Simulation summary

RbF(100) (Fm3̄m) on top of CsF(100) (Fm3̄m), coincidence cell 2 / r²SCAN+rVV10 / work per unit area to separate the interface into two free surfaces: 0.219 J/m^2 / minimum distance across the interface d_min: 2.85 Å / interface dipole potential: 0.264 eV
AlN(112̄0) (P6₃mc) on top of Ga₂O₃(011̄2) (R3̄c) / r²SCAN+rVV10 / work per unit area to separate the interface into two free surfaces: 3.64 J/m^2 / minimum distance across the interface d_min: 1.81 Å / interface dipole potential: -0.545 eV
Li₂Te(110) (Fm3̄m) on top of BaS(100) (Fm3̄m) / r²SCAN+rVV10 / work per unit area to separate the interface into two free surfaces: 0.548 J/m^2 / minimum distance across the interface d_min: 2.53 Å / interface dipole potential: 1.56 eV
BN(0001) (P6₃/mmc) on top of SrMg₂N₂(101̄1) (P3̄m1) / r²SCAN+rVV10 / work per unit area to separate the interface into two free surfaces: 0.346 J/m^2 / minimum distance across the interface d_min: 2.85 Å / interface dipole potential: -0.514 eV